Calculated properties

HSE06-D3(BJ)//r2SCAN+rVV10 predicts that the reaction O-H* + SiH2(NEt2)2 → O-SiH2(NEt2)* + HNEt2 (first ligand exchange) on a-SiO₂ with 4.1 OH/nm² (surface supercell of 1.45 nm²) (remark: r2SCAN+rVV10 missed its lab check on barriers; a higher saddle may lie on the way; one patch of a glass that a learned potential made; the by-product is still bonded) has a reverse barrier (largest rise from a minimum to a saddle) of 0.21 eV.
r2SCAN meta-GGA predicts that a Si dangling bond (backed by two Si and one O) near the interface of HfSiO4 on Si(001) (0.6 Å into the Si from interface 2, the lower (001) face of Si against HfSiO4, total charge 0, reaction: Si• + H2S → Si-SH + H) (remark: one path at one site in one model; the bonds that change differ from those named; the released atom ends up bonded, not free; not checked against measurements) has an energy of the transition state relative to the final state of 0.88 eV.
HISS gives an As dangling bond (backed by two Ga and one In) near the interface of Al2O3 on In0.5Ga0.5As(110) (1.1 Å into the In0.5Ga0.5As from interface 2, the lower (110) face of In0.5Ga0.5As against Al2O3, total charge 0, reaction: As-H → bare As + H on a nearby anion) (remark: one path at one site in one model; an end point may not be fully relaxed; the climb out of an intermediate well exceeds this barrier; more than one step, with one saddle converged; not checked against measurements) an energy of the transition state relative to the final state of 0.94 eV.